crystal  symmetry  theory  result
Ga5P3Te2S  Pmm2  r2SCAN shifted to the HSE06 gap  RI at 589 nm (along a) 3.30; b-axis refractive index at 589 nm 3.34; nc(589 nm) 3.32
Sr₂CaBiO₆  P2₁/c  r2SCAN  shear modulus 43.2 GPa; Young's modulus E 114 GPa; Poisson coefficient 0.31; density 5.71 g/cm³; B 102 GPa; elastic anisotropy index Aᵁ 0.10
InTiI₄  C2/m  r2SCAN+U+rVV10 shifted to the HSE06 gap  b-axis refractive index at 589 nm 2.45; n (λ = 589 nm, E at 15° to a) 2.56; principal refractive index at 589 nm (axis inclined 31° to c) 3.53
K2CaMnCl6  R-3  HSE06  calculated Eg^dir 5.80 eV